| Compound | Symmetry | System | Theory | Remark | Result |
|---|---|---|---|---|---|
| Tl2CuAuCl6 | I4/mmm | - | r²SCAN shifted to the HSE06 gap+SOC | - | index of refraction n for 589 nm light 1.41 |
| YPd5Au2 | Pbam | - | r2SCAN | - | Vzz at the Au nucleus -8.55 ×10²¹ V/m²; ηQ(Au) 0.36; magnitude of e²qQ/h at the Au site 113 MHz; highest Au NQR frequency 57.8 MHz |
| Gd0.625Bi0.375VO4 | I41/amd | random-alloy phase | r2SCAN | - | net spin moment ms 0.00 μB/atom |
| Co2NiPt3 | Cmmm | - | r2SCAN | - | ηQ(Ni) 0.17 |
| SrAg6F8 | R-3 | - | r²SCAN+SOC | The undoped crystal's own electrons and holes change the coefficient by 10 μV/K or more up to 10¹⁸ per cm³ at 600 K and up to 10¹⁹ at 900 K, and the second set's often at heavier doping and lower temperature too. Those values, of which some even have their sign reversed, hang on the gap, and on giving electrons and holes the same relaxation time. r2SCAN usually makes a gap too narrow. HSE06 gives these bands a gap of 2.39 eV; The holes are so heavy that they may hop rather than move in bands, which the calculation assumes | relaxation-time-normalized electrical conductivity of the undoped crystal at 600 K 0.00035 ×10¹⁸ per Ω m s |
| CuRuO3F | P-1 | - | r2SCAN | - | mean-field critical temperature 327 K; total magnon bandwidth W_mag 159 meV; maximum magnon velocity v_max 27 km s⁻¹ |
| Ca2InN | Cmcm | - | HSE06+SOC | - | undoped Seebeck coefficient at 300 K in the density-of-states scattering model -5 μV K⁻¹ |
| Ba2HgF6 | Immm | - | r2SCAN | - | Vzz at the Hg nucleus -4.57 ×10²¹ V/m²; ηQ(Hg) 0.34 |
| La6PN4 | Cmcm | - | r2SCAN | - | plasma energy 2.33 eV; √⟨v_F²⟩ 3.95 ×10⁵ m/s; interconnect figure of merit ρλ 37.6 ×10⁻¹⁶ Ω m²; minimum plasma energy ħω_p 0.84 eV; largest principal value of ωp 3.12 eV; ρ × λ (best axis) 21.0 ×10⁻¹⁶ Ω m² |
| CsFe(SO4)2 | P-3m1 | - | r²SCAN+SOC | - | local orbital moment on Fe for spin quantisation along the a axis 0.014 Bohr magnetons; μ_orb of Fe (spins ∥ [0.27 0.54 1]) 0.015 Bohr magnetons |
| Co4NiIr4 | I4/mmm | - | r2SCAN | - | Vzz at the Ir nucleus -6.42 ×10²¹ V/m²; ηQ(Ir) 0.23; magnitude of e²qQ/h at the Ir site 127 MHz; highest Ir NQR frequency 63.9 MHz |
| Mg6MnS8 | Fm-3m | - | r²SCAN+SOC | - | magnetocrystalline anisotropy constant -0.0027 MJ/m³; magnetocrystalline anisotropy (MCA) -0.0047 meV per magnetic atom |
| Sr4AlNbO8 | P21/c | Ti atom occupying a Nb lattice site, optimal growth conditions for forming the defect | r²SCAN with HSE06 band edges | - | defect formation enthalpy with the Fermi energy at midgap -0.14 eV |
| Bi4V2O11 | P-1 | Ni atom occupying a vanadium lattice site, optimal growth conditions for forming the defect | r²SCAN with HSE06 band edges | - | formation energy (charge +3, Fermi level at VBM) -0.02 eV |
| Rb6CuF12 | R-3 | - | r2SCAN | - | magnetisation μ0M 0.030 T |
| MgTi2MnIr2Ga2 | P-4m2 | - | r2SCAN | - | smallest spin wave velocity 16 km s⁻¹ |